Computed values

With r²SCAN+D3(BJ)-ATM, we obtain for the point defect Sb_Hg in Li2HgBr4 (P-42m) (1/4 substitution) a total spin magnetic moment of the cell of 1 μB and a maximum site-projected spin moment of 0.440 μB.

Calculations on the neutral point defect Pb_Te in Pb2SeTe (Pmmn) (32 atoms per supercell) with LDA (remark: doubtful) yield a total spin magnetic moment of the cell of 0.240 μB and a maximum site-projected spin moment of 0.030 μB.

Calculations on the point defect Te_I in ZrI3 (P63/mcm) (dopant: Te, 16.7%) with rVV10 (remark: doubtful) yield a total spin magnetic moment of the cell of 0.500 μB and a maximum site-projected spin moment of 0.146 μB.

With r²SCAN+D3(BJ), we obtain for the point defect Cu_Cd in hexagonal CdS (1/18 substitution) a total spin magnetic moment of the cell of 0.998 μB and a maximum site-projected spin moment of 0.368 μB.

With DD-RSH-CAM, we obtain for a neutral Sn vacancy in SnPtO4 (P2/m) (24-atom cell) (remark: doubtful) a total spin magnetic moment of the cell of 4 μB.

Calculations on the point defect Hf_La (7-fold site) in La2SiO5 (P21/c) (1/8 substitution) with r²SCAN yield a total spin magnetic moment of the cell of 1 μB.

With GGA-PBEsol, we obtain for the point defect Ta_Zr in SrZrTeO6 (P312) (1/6 substitution) (remark: doubtful: the moment doesn't fit the electron count, so bands are partly filled on this k-mesh) a total spin magnetic moment of the cell of 0.547 μB and a maximum site-projected spin moment of 0.049 μB.

Calculations on the point defect Zn_In in InBiO4 (P2/c) (1/4 substitution) with GGA-PBEsol yield a total spin magnetic moment of the cell of 1.074 μB and a maximum site-projected spin moment of 0.219 μB.

With r²SCAN, we obtain for the point defect Sc_V in zircon-type YVO4 (1/6 substitution) a total spin magnetic moment of the cell of 2 μB and a maximum site-projected spin moment of 0.388 μB.

Calculations on the point defect Ti_V in GaVO4 (Cmcm) (1/6 substitution) with r²SCAN+D3(BJ)-ATM yield a total spin magnetic moment of the cell of 1 μB and a maximum site-projected spin moment of 0.280 μB.

Calculations on the neutral point defect V_Mg (site 2 of 2) in MgZnO2 (P-421m) (32 atoms per supercell) with LDA yield a total spin magnetic moment of the cell of 2 μB and a maximum site-projected spin moment of 0.469 μB.

With r²SCAN+D3(BJ)-ATM, we obtain for the point defect Br_Cl (next to 1 V) in K2VCl3F (Immm) (1/15 substitution) (remark: not the ground state) a total spin magnetic moment of the cell of 15 μB and a maximum site-projected spin moment of 2.387 μB.

Calculations on the point defect Mo_Nb in KNaLaNbO5 (P4/nmm) (1/4 substitution) with r²SCAN+D3(BJ)-ATM yield a total spin magnetic moment of the cell of 1 μB.

Calculations on Cu substituting for Zn in LiNbO3-type ZnGeO3 (R3c) (1 in 8) with r²SCAN yield a total spin magnetic moment of the cell of 1 μB and a maximum site-projected spin moment of 0.662 μB.

Calculations on the neutral point defect V_Lu in KLuO2 (P63/mmc) (32 atoms per supercell) with PBEsol+SOC (remark: doubtful: the moment doesn't fit the electron count, so bands are partly filled on this k-mesh) yield a total spin magnetic moment of the cell of 2.84 μB, a maximum site-projected spin moment of 0.344 μB and a magnitude of the largest atomic orbital magnetic moment of 0.058 μB.

With GGA-PBEsol, we obtain for Cu substituting for Ni (site 1 of 3) in Fe3CoPtNi3 (Fmmm) (16.7% Cu) (remark: doubtful) a total spin magnetic moment of the cell of 23.18 μB.